Simulation summary

According to DFT (r2SCAN), a neutral missing barium atom (next to 3 O and 3 S) in Ba3OS2 (P-3m1) (24-atom host supercell) has an average displacement of first-nearest-neighbor atoms away from the defect site of 0.220 Å and a maximum change in position of a host atom of 0.364 Å.
According to r2SCAN+D3(BJ)-ATM, rhodium on the scandium site in scandium orthoaluminate perovskite (Pnma) (site fraction 1/8) (remark: doubtful: it includes the strain energy of another functional's geometry) has a substitution energy E_sub of 8.70 eV.
At the hybrid DFT (HSE06) level, the (111) surface of Y6In2N (Fm-3m) (16.6 Å film) shows a work function Φ of 3.59 eV.
At the PET-OMat-S (machine-learned potential) level, Sc5SbTe4 (I4/m) shows a C44 of 13.98 GPa, a ν (Hill average) of 0.315, a polycrystalline longitudinal sound velocity of 4.156 km s⁻¹, an aggregate shear-wave velocity V_S of 2.162 km s⁻¹ and a θ_D from the mean sound velocity of 244.1 K.
At the DFT (LDA) level, a (100) slab of WTiO3 (C2/m) (10.4 Å thick film) shows a work function Φ of 4.29 eV.
According to SevenNet-l3i5+D3(BJ) (machine-learned potential), fluorine on the chlorine site (1-fold site) in Hg2PdRb2Cl8 (C2/m) (site fraction 1/16) has a substitution energy E_sub of -0.98 eV.
According to PET-MAD-S 1.6 (machine-learned potential), PtTi6Te2 (P-62m) (remark: without LO-TO splitting) has an ω_max(Γ) of 310 cm⁻¹.
At the hybrid DFT (HSE06) level, In2Cu2Te3S (C2) shows a formation enthalpy of -0.46 eV per atom.
At the hybrid DFT (HSE06) level, MgSrBaS2I2 (I4mm) shows a formation enthalpy of -1.94 eV per atom.
At the hybrid DFT (HSE06) level, the (100) surface of CaPt2Ga2 (P4/nmm) (6.1 Å film) shows a work function Φ of 3.83 eV.
According to DFT (PBEsol), a (100) slab of NbTi2Ge2 (P4/mbm) (10.2 Å thick film) has a surface energy γ of 2.51 J/m2.
According to vdW-DF-cx, titanium on the hafnium site in cubic trihafnium tetranitride (I-43d) (site fraction 1/12) (remark: doubtful: it includes the strain energy of another functional's geometry) has a substitution energy E_sub of 1.08 eV.
At the SevenNet-l3i5 (machine-learned potential) level, a neutral missing iron atom in PtFe3 (Pm-3n) (supercell size: 32 atoms, chemical potential limit: Fe-rich) shows a formation enthalpy of 1.66 eV.
At the PET-MAD-S 1.6 (machine-learned potential) level, a neutral missing niobium atom in Mo5W5Nb2 (C2/m) (36-atom cell, μ_i = μ_i(pure element)) shows a formation enthalpy of 3.43 eV.
According to hybrid DFT (HSE06), a (100) slab of Zn8Ir (I4/mmm) (8.1 Å thick film) (remark: doubtful: it includes the strain energy of another functional's geometry) has a surface energy γ of 0.90 J/m2.
According to DFT (PBEsol), the (10-10) surface of Y3NiIn3Sn2 (P-62m) (6.5 Å film) has an electronic density of states near the Fermi level (within about 0.2 eV) of 0.555 states/eV per atom.
According to DFT (PBEsol), a neutral Y vacancy (next to 5 Co and 2 Zn) in Y4Co3Zn (Pmm2) (32-atom cell) (remark: doubtful: it relaxed to a cell whose proportions differ from the given one's by over 8%) has an electronic density of states near the Fermi level (within about 0.4 eV) of 0.998 states/eV per atom, a DOS spin polarization near E_F of -12.39 %, a total magnetization of the cell of 4.855 μ_B and a highest spin magnetic moment among all atomic sites of 0.809 μ_B.
At the r2SCAN+D4 level, As substituting for S (site 2 of 2) in Sr5S4Se (C2/m) (1 in 12) shows a theoretical largest energy gap near the Fermi level of 1.666 eV and a theoretical energy of the lowest unoccupied state relative to the highest occupied state of 0.535 eV.
According to DFT (PBEsol), boron on the carbon site (6-fold site) in Al8C3N4 (R-3m) (site fraction 1/9) has a substitution energy E_sub of -0.43 eV.
According to DFT (PBEsol), a neutral missing antimony atom (next to 1 Ga and 3 In) in Al3GaIn4Sb8 (R3m) (32-atom cell, μ_i = μ_i(pure element)) has a formation enthalpy of 2.17 eV.
According to rSCAN, a neutral Ge-on-Sn antisite in SnSi5C4Ge2 (Pmm2) (48-atom cell) has an electronic density of states near the Fermi level (within about 0.4 eV) of 0.107 states/eV per atom.
At the hybrid DFT (HSE06) level, a (110) slab of Ga2ZnY3 (P4/mmm) (9.9 Å thick film) shows an electronic density of states near the Fermi level (within about 0.2 eV) of 0.514 states/eV per atom.
According to GAM, a 2D slab of cobalt(II) hexafluoroantimonate (CoSb2F12) (P-1) (2-layer) has an electron affinity χ of 7.42 eV.
At the mBEEF level, BaYCu2Ge2 (P-3m1) shows an electronic density of states near the Fermi level (within about 0.4 eV) of 0.414 states/eV per atom.
According to DFT (r2SCAN), gallium on the aluminum site in Al2Ir3Mn (P-3m1) (site fraction 1/12) has a substitution energy E_sub of 1.10 eV.
At the DFT (r2SCAN) level, a neutral Mo-on-Ti antisite (site 3 of 3) in Ti5MoZn4 (P4/mmm) (40-atom cell) shows an average displacement of first-nearest-neighbor atoms away from the defect site of -0.014 Å and a maximum change in position of a host atom of 0.054 Å.
According to hybrid DFT (HSE06), a (110) slab of Zn4Ag4Au5 (I4/m) (21.3 Å thick film) has a work function Φ of 3.99 eV.
At the HISS level, a (100) slab of Bi2ZnBa2 (Cmc2_1) (9.7 Å thick film) shows a theoretical direct band gap of 0.938 eV.
At the DFT (LDA) level, a (100) slab of Mo3W4Ta4 (C2/m) (14.3 Å thick film) shows a work function Φ of 3.60 eV.
At the DFT (PBEsol) level, zinc on the aluminum site (next to 2 Ag and 10 Al) in Al7Ag (Fm-3m) (site fraction 1/28) shows a substitution energy E_sub of 0.12 eV.
According to PBEsol+DMFT, RbMgCrF6 (P312) has a largest screened d-shell local moment in the paramagnetic phase of 2.930 μ_B and a largest instantaneous d-shell magnetic moment of 3.012 μ_B.
At the hybrid DFT (HSE06) level, a (10-10) slab of Sn2AuCo3 (P-3m1) (11.2 Å thick film) (remark: doubtful: it includes the strain energy of another functional's geometry) shows a surface energy γ of 0.33 J/m2.